2H-SiC (-3% axial strain along [1-100] at fixed cross-section) was studied in MEAM (force field), where its ΔE vs. the undeformed cell equals 13.79 meV atom⁻¹ and its uniaxial stress (+ tensile, − compressive) equals -14.25 GPa.

Na2Mn2AsSb (space group P4mm, #99) (-0.75% (001) biaxial strain) was studied in PET-OMat-S (machine-learned potential) (remark: doubtful: it relaxed to a cell whose proportions differ from the given one's by over 8%), where its ΔE vs. the undeformed cell equals 0.404 meV atom⁻¹ and its half-trace of the in-plane stress tensor (compression negative) equals -0.480 GPa.

Within HSE06@PBE, MgPb3ZnTe5 (space group Cm, #8) is found to have a calculated band-gap energy of 0.76 eV.

Within DFT (PBEsol), AgMgAuSn (space group F-43m, #216) is found to have an atomic volume of 18.9 Å^3/atom.

Within DFT (PBEsol), Ga3AlN3Sb (space group P3m1, #156) is found to have a formation energy per atom of -0.37 eV per atom.

Within DFT (PBE), In3BP4 (space group Pm, #6) is found to have a calculated band-gap energy of 0.18 eV.

Within r2SCAN meta-GGA, ScLaBiFeO6 (space group R3, #146) (uniaxially strained by -1.5% along [0001]) (remark: not the ground state) is found to have a total magnetic moment per atom of 0.50 Bohr magnetons per atom.

Sn4S5TeSe2 (space group Cm) was studied in SCAN (remark: doubtful: it includes the strain energy of another functional's geometry), where its formation energy per atom equals -0.37 eV per atom.

Ba2ZrTiO6 (space group P4/mmm, #123) (+4.5% axial strain along [001] at fixed cross-section) was studied in DFT (PBEsol) (remark: doubtful), where its harmonic mean of the directional hole effective masses equals 1.288 m_e.

Within DFT (PBEsol), CdMnSeTe (space group Cm, #8) (uniaxially strained by -0.75% along [100]) is found to have a largest local magnetic moment (spin contribution) of 3.940 μB, a ΔE vs. the undeformed cell of 0.171 meV atom⁻¹ and a uniaxial stress (+ tensile, − compressive) of -0.255 GPa.

InGa3Se4 (space group Cm, #8) ((100) in-plane biaxial strain of +1.6%, no out-of-plane cell relaxation) was studied in r2SCAN+D3(BJ), where its calculated lowest direct band-gap energy E_dir equals 0.858 eV.

Within DFT (PBE), In4Al3P3As4 (space group R3m, #160) (+0.5% (0001) biaxial strain) (remark: doubtful: the gap is so narrow that the bands may be inverted) is found to have an electron effective mass m* of 0.04 m_e.